Simulation summary

Crystal & Symmetry & Case & Method & Remark & Result \\
\hline
orthorhombic KNa$_{2}$P(100) slab & Pmmn, #59 & film 19.6 angstroms in thickness & r²SCAN+rVV10 & - & conduction band minimum below the vacuum level 2.83 eV \\
orthorhombic Sr$_{4}$RuGaO$_{8}$ & Cmmm, #65 & neutral gallium self-interstitial (Ga$_{i}$), supercell size: 28 atoms & HSE06 & not the ground state; doubtful: the run may have ended in a false, metastable or unconverged electronic or spin state & calculated largest energy gap near the Fermi level 0.904 eV; calculated HOMO-LUMO gap 0.000 eV; maximum local spin moment 0.962 μB \\
rhombohedral Cs$_{2}$Rb$_{2}$HgBi$_{2}$ & R$\bar{3}$m, #166 & - & rev-vdW-DF2 & doubtful: it includes the strain energy of another functional's geometry & formation energy per atom -0.40 eV per atom \\
tetragonal ZnGa$_{8}$Al$_{2}$ & P4/mmm, #123 & - & mBEEF & - & near-Fermi-level density of states (DOS, window half-width ≈ 0.4 eV) 0.364 states/eV per atom \\
Ba3Y4O9 & R3 & La substituting for Ba (site 3 of 3), 11.1% La & PBEsol & - & cell spin magnetic moment 1 μB; maximum local spin moment 0.059 μB \\
orthorhombic lithium tetrahydroborate (LiBH$_{4}$) & Ama2, #40 & - & PBE0-1/3 & - & calculated largest energy gap near the Fermi level 8.231 eV; calculated HOMO-LUMO gap 8.231 eV \\
Ca3Pd & - & (010) film, about 10 Å thick, with La for the outermost Ca & PBEsol & - & mean nearest-neighbor separation 2.899 Å; thickness t measured between outermost atomic centres 8.159 Å; distance from a substituent to the closest unsubstituted atom of the slab 2.805 Å \\
Cd2Zn2SSe3 & Amm2 & Te substituting for Se (site 2 of 2), 1 in 12 & r²SCAN & - & substitution energy E$_{sub}$ 0.65 eV \\